Computed values

r2SCAN meta-GGA run on Rb2CoH5 (P4/mmm, #123) finished: shortest Co–H distance = 1.56 angstrom, shortest Rb–H distance = 2.83 angstrom
r2SCAN meta-GGA run on ScMgIr (I4mm, #107) finished: shortest Sc–Ir distance = 2.69 angstrom, shortest Mg–Ir distance = 2.75 angstrom
r2SCAN meta-GGA run on HoBCO (Ba2HoCu3O7) finished: shortest Cu–O distance = 1.85 angstrom, shortest Ho–O distance = 2.37 angstrom, shortest Ba–O distance = 2.73 angstrom
r2SCAN+U run on Na3Mn2PuO6 (C2/m, #12) finished: shortest Pu–O distance = 2.15 angstrom, shortest Mn–O distance = 2.23 angstrom, shortest Na–O distance = 2.40 angstrom
r2SCAN meta-GGA run on NiIrZnIn (F-43m, #216) finished: shortest Ir–In distance = 2.66 angstrom, shortest Ni–Zn distance = 2.66 angstrom
r2SCAN+rVV10 run on La6PdSb2 (P-62m, #189) finished: shortest La–Pd distance = 3.02 angstrom, shortest La–Sb distance = 3.37 angstrom
r2SCAN meta-GGA run on Bi2ScRhO6 (P21/c, #14) finished: shortest Rh–O distance = 2.05 angstrom, shortest Sc–O distance = 2.10 angstrom, shortest Bi–O distance = 2.24 angstrom
r2SCAN+rVV10 run on Hg2TlBr (Cmcm, #63) finished: shortest Tl–Br distance = 3.11 angstrom, nearest-neighbour Hg–Hg distance = 3.23 angstrom
r2SCAN+rVV10 run on BaBi3 (C2/m, #12) finished: nearest-neighbour Bi–Bi distance = 3.01 angstrom, shortest Ba–Bi distance = 3.55 angstrom
r2SCAN meta-GGA run on Ba2Ag3ZnAl4 (P-4m2, #115) finished: shortest Ag–Al distance = 2.66 angstrom, shortest Zn–Al distance = 2.66 angstrom, shortest Ba–Ag distance = 3.54 angstrom
r2SCAN+U+rVV10 run on RbCuMnBr6 (C2, #5) finished: shortest Cu–Br distance = 2.39 angstrom, shortest Mn–Br distance = 2.46 angstrom, shortest Rb–Br distance = 3.33 angstrom
r2SCAN+rVV10 run on Pd2PtSe6 (C2/m, #12) finished: shortest Pd–Se distance = 2.50 angstrom, shortest Pt–Se distance = 2.50 angstrom
r2SCAN meta-GGA run on CaNi3Cu2 (P6/mmm, #191) finished: shortest Ni–Cu distance = 2.43 angstrom, shortest Ca–Cu distance = 2.84 angstrom
r2SCAN meta-GGA run on CsK2PuO5 (Immm, #71) finished: shortest Pu–O distance = 1.93 angstrom, shortest K–O distance = 2.71 angstrom, shortest Cs–O distance = 3.22 angstrom
r2SCAN meta-GGA run on CeFe2H6 (P6/mmm, #191) finished: shortest Fe–H distance = 1.70 angstrom, shortest Ce–H distance = 2.48 angstrom
r2SCAN+rVV10 run on Sr2Eu2As2O (I4/mmm) finished: shortest Eu–O distance = 2.38 angstrom, shortest Sr–O distance = 2.79 angstrom, shortest Sr–As distance = 3.13 angstrom
r2SCAN meta-GGA run on Th2PbC (R-3m, #166) finished: shortest Th–C distance = 2.60 angstrom, shortest Th–Pb distance = 3.49 angstrom
r2SCAN meta-GGA run on AgCuRuO4 (Imma, #74) finished: shortest Cu–O distance = 1.95 angstrom, shortest Ru–O distance = 1.97 angstrom, shortest Ag–O distance = 2.23 angstrom
r2SCAN meta-GGA run on ZrRhIr2 (P4/mmm) finished: nearest-neighbour Ir–Ir distance = 2.78 angstrom, shortest Zr–Rh distance = 2.78 angstrom
r2SCAN meta-GGA run on Zr6P2O (C2/m, #12) finished: shortest Zr–O distance = 2.26 angstrom, shortest Zr–P distance = 2.67 angstrom
r2SCAN meta-GGA run on VAgGa (P21/m, #11) finished: shortest V–Ga distance = 2.54 angstrom, shortest Ag–Ga distance = 2.72 angstrom
r2SCAN+rVV10 run on Tl2PoBr6 (P21/c, #14) finished: shortest Po–Br distance = 2.77 angstrom, shortest Tl–Br distance = 3.34 angstrom
r2SCAN+U+rVV10 run on chromium(III) oxyhydroxide (CrO(OH)) (R3m, #160) finished: shortest O–H distance = 1.05 angstrom, shortest Cr–O distance = 1.97 angstrom
r2SCAN+U run on Na2CuMnO4 (P2/m, #10) finished: shortest Cu–O distance = 1.85 angstrom, shortest Mn–O distance = 1.91 angstrom, shortest Na–O distance = 2.32 angstrom